{"compound": "a-SiO₂ with F coverage of 4.1 nm⁻²", "system": "adsorbed atomic O, adsorbed at a surface density of 0.69 × 10¹⁴ per cm²", "method": "r²SCAN on r²SCAN+rVV10 geometries", "remark": "one small patch, and a learned potential made the glass; the surface is metastable, as it has a lower form; a bond of the surface opens", "shift of the vacuum level by the adsorbate (relative to the adsorbate-free surface) [eV]": 0.04}
{"compound": "a-HfO₂ with F coverage of 6.7 nm⁻²", "system": "intact adsorbed InMe3, adsorbed at a surface density of 0.84 × 10¹⁴ per cm²", "method": "r²SCAN on r²SCAN+rVV10 geometries", "remark": "one small patch, and a learned potential made the glass; the surface is metastable, as it has a lower form", "shift of the vacuum level by the adsorbate (relative to the adsorbate-free surface) [eV]": -0.30}
{"compound": "bare Si₀.₅Ge₀.₅(100) in the p(2×2) buckled-dimer reconstruction", "system": "reacted SiH2Cl2 (split into ClH2Si (on Ge) and Cl (on Si)), adsorbed at a surface density of 0.82 × 10¹⁴ per cm²", "method": "r²SCAN on r²SCAN+rVV10 geometries", "remark": "one random arrangement of the alloy; other products may be lower", "shift of the vacuum level by the adsorbate (relative to the adsorbate-free surface) [eV]": 0.04}
{"compound": "hydrogen-terminated silicon (111) with one hydrogen atom on each outermost silicon atom", "system": "intact adsorbed BH3, adsorbed at a surface density of 0.87 × 10¹⁴ per cm²", "method": "r²SCAN on r²SCAN+rVV10 geometries", "shift of the vacuum level by the adsorbate (relative to the adsorbate-free surface) [eV]": 0.33}
{"compound": "bare AlN (101̄0) substrate", "system": "intact adsorbed TaCl5, adsorbed at a surface density of 1.08 × 10¹⁴ per cm²", "method": "r²SCAN on r²SCAN+rVV10 geometries", "remark": "partly dissociated, with a bond stretched by over 18%; at best metastable, as a reacted form is lower", "shift of the vacuum level by the adsorbate (relative to the adsorbate-free surface) [eV]": 1.00}
{"compound": "bixbyite Y₂O₃ exposing an adsorbate-free (111) plane", "system": "reacted HBr (split into Br (on Y) and H (on O)), adsorbed at a surface density of 0.52 × 10¹⁴ per cm²", "method": "r²SCAN on r²SCAN+rVV10 geometries", "remark": "other products may be lower", "shift of the vacuum level by the adsorbate (relative to the adsorbate-free surface) [eV]": 0.11}
{"compound": "pristine (1̄11) facet of m-ZrO₂", "system": "intact adsorbed EtCOOH, adsorbed at a surface density of 0.75 × 10¹⁴ per cm²", "method": "r²SCAN on r²SCAN+rVV10 geometries", "remark": "at best metastable, as a reacted form is lower; a bond of the surface opens", "shift of the vacuum level by the adsorbate (relative to the adsorbate-free surface) [eV]": -0.19}
{"compound": "NH₂/H-terminated GaN(101̄0) (one NH₂ on each top-layer Ga, one H on each top-layer N)", "system": "reacted atomic O (turned into H2NO (with NH2 from the slab, on Ga)), adsorbed at a surface density of 1.01 × 10¹⁴ per cm²", "method": "r²SCAN on r²SCAN+rVV10 geometries", "remark": "other products may be lower", "shift of the vacuum level by the adsorbate (relative to the adsorbate-free surface) [eV]": 0.00}
{"compound": "hydroxylated wurtzite ZnO(0001) (5.6 bridging OH/nm²)", "system": "adsorbed product of the step O-H* + In(acac)3 → O-In(acac)2* + Hacac, adsorbed at a surface density of 0.92 × 10¹⁴ per cm²", "method": "r²SCAN on r²SCAN+rVV10 geometries", "remark": "the slab has an unscreened polarization field; the product may have lower forms", "shift of the vacuum level by the adsorbate (relative to the adsorbate-free surface) [eV]": 0.60}
{"compound": "amorphous Al2O3 with 7.2 OH per nm²", "system": "intact adsorbed SiPh(OMe)3, coverage 0.45 per nm²", "method": "r²SCAN on r²SCAN+rVV10 geometries", "remark": "one small patch, and a learned potential made the glass; the surface is metastable, as it has a lower form", "shift of the vacuum level by the adsorbate (relative to the adsorbate-free surface) [eV]": -0.43}
{"compound": "bare GaAs(110)", "system": "intact adsorbed iPrOH, coverage 0.74 per nm²", "method": "r²SCAN on r²SCAN+rVV10 geometries", "shift of the vacuum level by the adsorbate (relative to the adsorbate-free surface) [eV]": -0.68}
{"compound": "adsorbate-free β-Si₃N₄(0001)", "system": "reacted SiMe3(NHSiMe3) (split into C5H16NSi2 (on N and Si) and CH3 (on Si)), adsorbed at a surface density of 0.67 × 10¹⁴ per cm²", "method": "r²SCAN on r²SCAN+rVV10 geometries", "remark": "the surface is metastable, as it has a lower form; other products may be lower", "shift of the vacuum level by the adsorbate (relative to the adsorbate-free surface) [eV]": -1.14}